Calculated properties

Q: What does HSE06 give for Au₆Ga (space group R3̄, no. 148)?
A: The V/N is 17.4 Å³ per atom.

Task: estimate the r2SCAN result for Cu₄Hg₅Mn (space group P4/mmm, no. 123) (-1.2% biaxial strain in the (001) plane).
Answer: V/N 16.6 Å³ per atom